Calculated properties

When orthorhombic AuC<sub>4</sub>Nb<sub>8</sub>Sn<sub>3</sub> in No. 44 (under 6 GPa pressure) is calculated with HSE06, the V/N is 15 Å³ per atom.
When hexagonal FeNi<sub>7</sub> in No. 187 is calculated with LDA, the V/N is 10 Å³ per atom.
When tetragonal CuRu<sub>4</sub>Sb<sub>3</sub>Sr<sub>2</sub> in No. 115 is calculated with r2SCAN, the V/N is 21 Å³ per atom.
When tetragonal FeHf<sub>4</sub>Zn<sub>3</sub> in No. 123 (AFM, alternating (100) planes) is calculated with PBEsol, the V/N is 17 Å³ per atom.
When monoclinic ordered Sn<sub>0.25</sub>Si<sub>0.75</sub>Te<sub>2</sub> in No. 5 is calculated with N12, the V/N is 35 Å³ per atom.
When monoclinic Cu<sub>2</sub>Ga<sub>4</sub>In in No. 12 is calculated with PET-MAD-S 1.6 (machine-learned potential), the V/N is 17 Å³ per atom.
We ran HSE06 on orthorhombic HgMgSe<sub>3</sub>Zn in No. 44 and found that its V/N is 26 Å³ per atom.
We ran r2SCAN on orthorhombic Ge<sub>2</sub>Nb<sub>2</sub>SiTi<sub>3</sub>Zr in No. 38 and found that its V/N is 17 Å³ per atom.
We ran PET-OMat-S (machine-learned potential) on hexagonal PdSiZr in No. 189 and found that its V/N is 17 Å³ per atom.
When Ca2Zr2N5 in P4/mmm is calculated with LDA, the V/N is 14 Å³ per atom.
We ran PBEsol on triclinic Cu<sub>8</sub>PbPt<sub>6</sub>Sn in No. 2 (-0.5% equibiaxial strain in (001)) and found that its V/N is 14 Å³ per atom.
We ran PBEsol on tetragonal CoOTe in No. 129 and found that its V/N is 17 Å³ per atom.
We ran r²SCAN+D3(BJ) on TaSeS in P-3m1 and found that its V/N is 21 Å³ per atom.
When tetragonal silicon ditelluride (SiTe<sub>2</sub>) in No. 140 is calculated with LDA, the V/N is 25 Å³ per atom.
We ran GFN1-xTB (tight binding) on orthorhombic ordered Si<sub>0.5</sub>Ge<sub>0.4</sub>Sn<sub>0.1</sub> in No. 44 (under 4 GPa pressure) and found that its V/N is 23 Å³ per atom.
We ran MACE-MPA-0 (machine-learned potential) on orthorhombic AlHf<sub>2</sub>Nb in No. 63 (uniaxial [001] strain of -3%) and found that its V/N is 19 Å³ per atom.